We ran GGA-PBEsol on a lone Rh ad-atom on Mo(100) and found that its distance to the closest Mo atom at the energetically most favorable site is 2.56 Å, its z_ad − z_top(clean) at the lowest-energy site is 1.17 Å, its Bader charge at the lowest-energy site is -0.84 e and its adatom spin moment magnitude (Hirshfeld) at the preferred adsorption site is 0.00 μB.